DFT-HSE06 run on orthorhombic ScSbTe (100) surface in Pnma, no. 62, thickness t = 15.0 Å finished: density of states within about 0.2 eV of the Fermi level = 0.216 states/eV per atom
r²SCAN+SOC run on tetragonal Y5RuIr4 (110) surface in P4/mmm, no. 123, thickness t = 4.8 Å (remark: doubtful) finished: density of states within about 0.2 eV of the Fermi level = 0.503 states/eV per atom
vdW-DF-C09 run on monoclinic MgAg8In2 (100) surface in C2/m, no. 12, thickness t = 21.5 Å finished: density of states within about 0.2 eV of the Fermi level = 0.294 states/eV per atom
DFT-PBEsol run on monoclinic Pt5Sn (100) surface in C2/m, no. 12, thickness t = 12.5 Å finished: density of states within about 0.2 eV of the Fermi level = 0.944 states/eV per atom
optB88-vdW run on tetragonal HfAlC2 in P4/mmm, no. 123 finished: density of states within about 0.2 eV of the Fermi level = 0.608 states/eV per atom, mean Fermi velocity = 4.285 10⁵ m/s
WC run on CaAu2In2, slab model of the (100) surface, roughly 9 angstroms thick, using the ordered phase's crystallographic axes finished: density of states within about 0.2 eV of the Fermi level = 0.598 states/eV per atom
DFT-r2SCAN run on cubic HoAu2In in Fm-3m, no. 225 (remark: doubtful: the cell isn't fully relaxed) finished: density of states within about 0.2 eV of the Fermi level = 0.979 states/eV per atom, mean Fermi velocity = 4.016 10⁵ m/s, spin polarisation near the Fermi level = -58.02 %, largest spin moment on one atom = 3.901 μB
DFT (LDA) run on tetragonal NiAl4 in I4/mmm, no. 139 finished: density of states within about 0.2 eV of the Fermi level = 0.319 states/eV per atom
DFT-r2SCAN run on rhombohedral Ru6Pt (11-20) surface in R-3m, no. 166, thickness t = 5.4 Å finished: density of states within about 0.2 eV of the Fermi level = 1.278 states/eV per atom
vdW-DF3-opt2 run on orthorhombic BaPdBiSb in Cmcm, no. 63 finished: density of states within about 0.2 eV of the Fermi level = 0.358 states/eV per atom
DFT-r2SCAN run on Hf2Ni4ZnIn, slab model of the (10-10) surface, ca. 7 Å thick, outermost nickel exchanged for cobalt finished: density of states within about 0.2 eV of the Fermi level = 0.666 states/eV per atom
r²SCAN+D3(BJ) run on MgYPd2 in P4/mmm, (110) surface, 7.1 Å film finished: density of states within about 0.2 eV of the Fermi level = 0.519 states/eV per atom
r²SCAN+D3(BJ) run on tetragonal Cu8Sn (100) surface in I4/mmm, no. 139, thickness t = 7.8 Å (remark: doubtful) finished: density of states within about 0.2 eV of the Fermi level = 0.327 states/eV per atom
r²SCAN+D3(BJ) run on monoclinic Hf3Ta2Se10 in C2/m, no. 12, ultrathin sheet, thickness of 2 layers finished: density of states within about 0.2 eV of the Fermi level = 0.311 states/eV per atom
DFT (LDA) run on orthorhombic Sr3InAlSi2 (010) surface in Imm2, no. 44, thickness t = 11.9 Å finished: density of states within about 0.2 eV of the Fermi level = 0.423 states/eV per atom
vdW-DF2 run on rhombohedral tantalum diselenide in R-3m, no. 166, ultrathin sheet, thickness of 3 layers finished: density of states within about 0.2 eV of the Fermi level = 0.700 states/eV per atom
r²SCAN+SOC run on tetragonal WRh2 (001) surface in I4_1/amd, no. 141, thickness t = 11.5 Å finished: density of states within about 0.2 eV of the Fermi level = 0.809 states/eV per atom
DFT (LDA) run on tetragonal AuAg8 (110) surface in I4/mmm, no. 139, thickness t = 6.1 Å (remark: doubtful: the k-mesh, or the interpolation on it, may be too coarse) finished: density of states within about 0.2 eV of the Fermi level = 0.334 states/eV per atom
MS-PBEl run on YPt2Al in R-3m finished: density of states within about 0.2 eV of the Fermi level = 0.477 states/eV per atom, mean Fermi velocity = 6.393 10⁵ m/s
DFT-PBEsol run on W3MoCr2 in P4/mmm, (110) surface, 4.3 Å film finished: density of states within about 0.2 eV of the Fermi level = 1.176 states/eV per atom
MS-B86bl run on Ti2PdSi2 in P4/mbm, (100) surface, 6.2 Å film finished: density of states within about 0.2 eV of the Fermi level = 0.649 states/eV per atom
DFT (LDA) run on orthorhombic In3AsS2 in Immm, no. 71 finished: density of states within about 0.2 eV of the Fermi level = 0.265 states/eV per atom
r²SCAN+rVV10 run on rhombohedral Hf2TaSe6 in R-3, no. 148, ultrathin sheet, thickness of 3 layers finished: density of states within about 0.2 eV of the Fermi level = 0.406 states/eV per atom
DFT-r2SCAN run on monoclinic La2Ag2O5 (100) surface in C2/m, no. 12, thickness t = 12.3 Å finished: density of states within about 0.2 eV of the Fermi level = 0.271 states/eV per atom